{"compound": "monoclinic Rb2AgU2S6 (rubidium silver uranium sulfide)", "space_group": "C2/m, no. 12", "method": "r2SCAN+rVV10", "average atomic basin volume of rubidium from Bader analysis [Å3]": 28.1, "average atomic basin volume of silver from Bader analysis [Å3]": 20.6, "average atomic basin volume of uranium from Bader analysis [Å3]": 18.8, "average atomic basin volume of sulfur from Bader analysis [Å3]": 31.3}